DFT results

Crystal & Space group & Case & Theory & Result \\
\hline
Au₂MnRhS₄ & P2/c, no. 13 & superlattice, 2/2 stacking & DFT (PBEsol) & mean separation ⟨d⟩ between rhodium and its 6 closest neighbors 2.352 angstrom; mean separation ⟨d⟩ between manganese and its 6 closest neighbors 2.297 angstrom \\
Na₂RhSbSe₄ & P2₁/m, no. 11 & superlattice, 2/2 stacking & r2SCAN meta-GGA & mean separation ⟨d⟩ between rhodium and its 6 closest neighbors 2.550 angstrom; mean separation ⟨d⟩ between antimony and its 6 closest neighbors 2.873 angstrom \\